First-principles data

Crystal, Space group, Case, Functional, ΔE vs. the undeformed cell [meV/atom], Uniaxial stress σ (positive in tension) [GPa]
Cd2HgSTe2, Imm2, +1.6% uniaxial strain along [001], PBEsol, 0.547, 0.383